Calculated properties

crystal  symmetry  method  mean interband contribution to Im ε between 800 and 2500 nm  mean absorption cross section per unit volume of a small sphere in water at wavelengths from 700 to 1350 nm [μm² per μm³]  mean absorption cross section per unit volume of a small sphere in water at wavelengths from 400 to 700 nm [μm² per μm³]
Rh$_2$Ir  Immm, orthorhombic  r²SCAN  79.0  1.6  6.3
ZnGa  I41md  r²SCAN  62.9  2.0  4.7
SmRhIn  P$\bar{6}$2m, hexagonal  r²SCAN  43.6  6.6  14.9
CuSF  P$\bar{1}$, triclinic  r²SCAN  16.7  18.8  25.4
LaY$_3$BiTe$_3$  Pm$\bar{3}$m, cubic  r²SCAN  3.1  21.2  13.7
AgZnIn$_4$  I422, tetragonal  r²SCAN  73.4  1.4  5.2
Sr$_2$LaMgIr  P4/mmm, tetragonal  r²SCAN  27.7  7.0  25.4
VRuRh6Ir  Cmmm  r²SCAN  111.2  1.6  6.1
MgPtGe  F$\bar{4}$3m, cubic  r²SCAN  21.6  2.4  41.5
V2H  P42/mnm  r²SCAN  33.4  4.4  9.9
Sc3Si5  P-62m  r²SCAN  41.5  4.2  10.1
SrCa$_2$LaIr  P4/mmm, tetragonal  r²SCAN  31.0  7.2  34.4
Nb$_2$ON$_2$F  C2/m, monoclinic  r²SCAN  3.3  8.2  9.1
LaPt  Cmcm, orthorhombic  r²SCAN  14.4  10.5  13.6
Ba$_5$Bi$_6$O$_{18}$  R3, rhombohedral  r²SCAN  6.1  15.2  10.1
CaPtSi  P2$_1$3, cubic  r²SCAN  24.9  5.5  17.4
Sn3S4  Pm-3m  r2SCAN+rVV10  5.3  15.1  8.8
Ag$_3$In$_8$Ga  Pm$\bar{3}$m, cubic  r²SCAN  58.5  2.0  8.0
Li$_4$La$_3$Pt$_4$  Immm, orthorhombic  r²SCAN  34.8  7.0  18.8
PtAuTe$_4$  P$\bar{3}$m1, trigonal  r2SCAN+rVV10  76.1  2.3  16.5
MgIn$_2$  P4/nmm, tetragonal  r2SCAN+rVV10  77.1  0.9  3.6
MgAl$_2$  P4/nmm, tetragonal  r2SCAN+rVV10  59.9  1.2  3.1
Pr2CdSn4  Pnma  r²SCAN  47.9  4.2  13.7
ScTi$_2$N$_3$  P$\bar{3}$m1, trigonal  r²SCAN  22.8  4.9  34.7